Within r2SCAN, the V_O–Si_Y pair in C-type O3Y2 (ground-state structure at each charge state q) (remark: not checked against measurements) is found to have a relaxation volume ΔV_rel of the +1 charge state, Fermi energy at the valence band edge of -9.0 Å^3, a relaxation volume of the defect with charge +1, electron chemical potential at the CBM of -4.6 Å^3, a minimum dE_f/dε over defect orientations for biaxial tensile strain in the (001) plane, q = +1, EF at the VBM of 38 meV/%, a maximum dE_f/dε over defect orientations for biaxial tensile strain in the (001) plane, q = +1, EF at the VBM of 105 meV/%, a minimum ∂E_form/∂ε over orientations, uniaxial tension along [110] with lateral relaxation, charge state +1, Fermi level at Ev of 4 meV/% and a maximum strain derivative of the defect formation energy over orientations, uniaxial tension along [110], charge state +1, Fermi level at the VBM of 62 meV/%. A F_O center in sinoite (N2OSi2) (ground-state structure at each charge state q) was studied in HSE06 (remark: not checked against measurements), where its relaxation volume ΔV_rel of the +1 charge state, Fermi energy at the valence band edge equals -0.8 Å^3, its relaxation volume of the defect with charge +1, electron chemical potential at the CBM equals 8.5 Å^3, its rate of change of the formation energy with equibiaxial tensile strain in (001), charge +1, Fermi level at the top of the valence band equals 29 meV/% and its first derivative of the defect formation energy with respect to tensile strain, [100] uniaxial stress, q = +1, Fermi level pinned at the top of the valence band equals 49 meV/%. Ni on Ga's site in wurtzite GaN in P63mc (in its lowest form at each charge) was studied in DD-r2SCAN (remark: not checked against measurements), where its relaxation volume ΔV_rel of the -1 charge state, Fermi energy at the valence band edge equals 1.8 Å^3, its relaxation volume of the defect with charge -1, electron chemical potential at the CBM equals -4.2 Å^3, its rate of change of the formation energy with equibiaxial tensile strain in (001), charge -1, Fermi level at the top of the valence band equals -23 meV/%, its minimum ∂E_form/∂ε over orientations, uniaxial tension along [100] with lateral relaxation, charge state -1, Fermi level at Ev equals -15 meV/% and its maximum strain derivative of the defect formation energy over orientations, uniaxial tension along [100], charge state -1, Fermi level at the VBM equals 6 meV/%. A Ge_Si center in Si2Ti in Fddd (a < b < c axis setting) was studied in r2SCAN, where its defect relaxation volume (192-site supercell) equals 2.7 Å^3, its shortest defect–Ti distance equals 2.56 angstrom and its Bader charge on the Ge point-defect atom equals -0.66 e. The V_Zn–Li_Zn pair in B4 OZn (ground-state structure at each charge state q) was studied in HSE06 (remark: not checked against measurements), where its relaxation volume ΔV_rel of the -1 charge state, Fermi energy at the valence band edge equals 1.2 Å^3, its relaxation volume of the defect with charge -1, electron chemical potential at the CBM equals -1.4 Å^3, its rate of change of the formation energy with equibiaxial tensile strain in (001), charge -1, Fermi level at the top of the valence band equals -3 meV/%, its minimum ∂E_form/∂ε over orientations, uniaxial tension along [100] with lateral relaxation, charge state -1, Fermi level at Ev equals -1 meV/% and its maximum strain derivative of the defect formation energy over orientations, uniaxial tension along [100], charge state -1, Fermi level at the VBM equals 0 meV/%. Within PBEsol, the V_Ir–Ru_Ir pair in fcc Ir (most stable configuration on the diffusion path) (remark: a rival form or path lies close; this method missed its lab check) is found to have a V_rel of -6.1 Å^3. A Na_Ga center in β-Ga2O3 in C2/m (ground-state structure at each charge state q) was studied in DD-r2SCAN (remark: not checked against measurements), where its relaxation volume ΔV_rel of the -1 charge state, Fermi energy at the valence band edge equals 9.0 Å^3 and its relaxation volume of the defect with charge -1, electron chemical potential at the CBM equals 1.9 Å^3. A Cd_Si center in β-N4Si3 in P63/m (ground-state structure at each charge state q) was studied in DD-r2SCAN (remark: not checked against measurements), where its relaxation volume ΔV_rel of the -2 charge state, Fermi energy at the valence band edge equals 15.9 Å^3, its relaxation volume of the defect with charge -2, electron chemical potential at the CBM equals 11.4 Å^3, its rate of change of the formation energy with equibiaxial tensile strain in (001), charge -2, Fermi level at the top of the valence band equals -376 meV/%, its minimum ∂E_form/∂ε over orientations, uniaxial tension along [100] with lateral relaxation, charge state -2, Fermi level at Ev equals -158 meV/% and its maximum strain derivative of the defect formation energy over orientations, uniaxial tension along [100], charge state -2, Fermi level at the VBM equals -45 meV/%. The Mn_i–Ga_Si pair in diamond cubic Si (ground-state structure at each charge state q) was studied in r2SCAN, where its Ω_rel at q = 0 equals 7.6 Å^3, its min. slope of formation energy vs. (001) biaxial tensile strain across orientational variants of the defect, charge 0 equals -66 meV/%, its upper bound over defect orientations of the formation energy change per unit tensile biaxial strain in the (001) plane, defect charge 0 equals -54 meV/%, its strain sensitivity of the defect formation energy under [110] uniaxial tensile stress, signed minimum over orientations (q = 0) equals -31 meV/% and its strain derivative of the defect formation energy for uniaxial stress along [110] (tensile strain positive), charge state 0, maximum over defect orientations equals -21 meV/%. Within r2SCAN, an O_i center in Al2Cu in I4/mcm is found to have a defect relaxation volume (192-site supercell) of 6.2 Å^3 and a shortest defect–Al distance of 1.92 angstrom. Within r2SCAN, B trapped at a vacancy of Si in RuSi in Pm-3m (B next to 4 Ru and 1 Si) (remark: rough, from a coarse k-mesh) is found to have a V_rel of -0.7 Å^3. Within HSE06, a Ge_P center in cubic GaP (ground-state structure at each charge state q) (remark: not checked against measurements) is found to have a relaxation volume ΔV_rel of the -1 charge state, Fermi energy at the valence band edge of 6.0 Å^3, a relaxation volume of the defect with charge -1, electron chemical potential at the CBM of 9.2 Å^3, a rate of change of the formation energy with equibiaxial tensile strain in (001), charge -1, Fermi level at the top of the valence band of -38 meV/% and a first derivative of the defect formation energy with respect to tensile strain, [110] uniaxial stress, q = -1, Fermi level pinned at the top of the valence band of -18 meV/%. Within HSE06, a vacancy of O next to interstitial H in monoclinic HfO2 in P21/c (in its lowest form at each charge) (remark: not checked against measurements) is found to have a relaxation volume ΔV_rel of the -1 charge state, Fermi energy at the valence band edge of 0.6 Å^3, a relaxation volume of the defect with charge -1, electron chemical potential at the CBM of 0.5 Å^3, a rate of change of the formation energy with equibiaxial tensile strain in (001), charge -1, Fermi level at the top of the valence band of -65 meV/% and a first derivative of the defect formation energy with respect to tensile strain, [100] uniaxial stress, q = -1, Fermi level pinned at the top of the valence band of -69 meV/%. The H_i–V_O pair in alpha-Al2O3 in R-3c (ground-state structure at each charge state q) was studied in HSE06 (remark: not checked against measurements), where its relaxation volume ΔV_rel of the -3 charge state, Fermi energy at the valence band edge equals 16.1 Å^3, its relaxation volume of the defect with charge -3, electron chemical potential at the CBM equals -8.6 Å^3, its rate of change of the formation energy with equibiaxial tensile strain in (001), charge -3, Fermi level at the top of the valence band equals -694 meV/%, its minimum ∂E_form/∂ε over orientations, uniaxial tension along [100] with lateral relaxation, charge state -3, Fermi level at Ev equals -387 meV/% and its maximum strain derivative of the defect formation energy over orientations, uniaxial tension along [100], charge state -3, Fermi level at the VBM equals -72 meV/%. Within RPBE, a B_N center in rock-salt NZr in Fm-3m (remark: not checked against measurements) is found to have a V_rel of 4.8 Å^3, a slope of the defect formation energy versus biaxial strain in the (001) plane (tensile positive) of -112 meV/% and a dE_f/dε (uniaxial stress ∥ [100], tensile ε > 0) of -46 meV/%. A P_Ni center in B31 NiSi was studied in RPBE (remark: not checked against measurements), where its V_rel equals 8.7 Å^3, its slope of the defect formation energy versus biaxial strain in the (001) plane (tensile positive) equals -3 meV/% and its dE_f/dε (uniaxial stress ∥ [100], tensile ε > 0) equals 68 meV/%. The V_O–Mg_In pair in bixbyite In2O3 in Ia-3 (ground-state structure at each charge state q) was studied in HSE06 (remark: not checked against measurements), where its relaxation volume ΔV_rel of the +2 charge state, Fermi energy at the valence band edge equals -1.0 Å^3 and its relaxation volume of the defect with charge +2, electron chemical potential at the CBM equals 10.9 Å^3. Nitrogen displaced off-center from the silicon lattice site in NiSi2 in Fm-3m was studied in r2SCAN (remark: the real crystal may never be dilute in its defects; a host atom left its site as it relaxed), where its defect relaxation volume (192-site supercell) equals -1.1 Å^3, its shortest defect–Si distance equals 1.72 angstrom, its off-centre displacement of the N defect atom from its site equals 1.21 angstrom and its Bader charge on the N point-defect atom equals -1.98 e. Within HSE06, a Zn_Ti center in anatase O2Ti in I41/amd (ground-state structure at each charge state q) (remark: not checked against measurements) is found to have a relaxation volume ΔV_rel of the -2 charge state, Fermi energy at the valence band edge of 5.0 Å^3, a relaxation volume of the defect with charge -2, electron chemical potential at the CBM of 5.5 Å^3, a rate of change of the formation energy with equibiaxial tensile strain in (001), charge -2, Fermi level at the top of the valence band of -147 meV/% and a first derivative of the defect formation energy with respect to tensile strain, [100] uniaxial stress, q = -2, Fermi level pinned at the top of the valence band of -58 meV/%. Within DD-r2SCAN, a V_Ge center in Ge-I (ground-state structure at each charge state q) (remark: the spin is unsure) is found to have an Ω_rel at q = 0 of -19.6 Å^3, a min. slope of formation energy vs. (001) biaxial tensile strain across orientational variants of the defect, charge 0 of 38 meV/%, an upper bound over defect orientations of the formation energy change per unit tensile biaxial strain in the (001) plane, defect charge 0 of 277 meV/%, a strain sensitivity of the defect formation energy under [110] uniaxial tensile stress, signed minimum over orientations (q = 0) of 19 meV/% and a strain derivative of the defect formation energy for uniaxial stress along [110] (tensile strain positive), charge state 0, maximum over defect orientations of 136 meV/%. Within r2SCAN, a V_Ca center in CaSi2 in R-3m is found to have a defect relaxation volume (96-site supercell) of -2.1 Å^3. Within PBEsol, Ni on Al's site in B2 RuAl in Pm-3m (remark: not checked against measurements) is found to have a V_rel of -2.5 Å^3, a slope of the defect formation energy versus biaxial strain in the (001) plane (tensile positive) of 36 meV/% and a dE_f/dε (uniaxial stress ∥ [100], tensile ε > 0) of 12 meV/%. Within r2SCAN, a H_i center in NV in P-6m2 (lowest-energy site, H coordinated by 3 V and 6 N) (remark: rough, from a coarse k-mesh) is found to have a V_rel of 2.1 Å^3. A H_i center in fluorite CaF2 (most stable configuration on the diffusion path) was studied in PBEsol (remark: a rival form or path lies close; not checked against measurements), where its relaxation volume ΔV_rel of the -1 charge state, Fermi energy at the valence band edge equals 7.8 Å^3 and its relaxation volume of the defect with charge -1, electron chemical potential at the CBM equals -3.1 Å^3.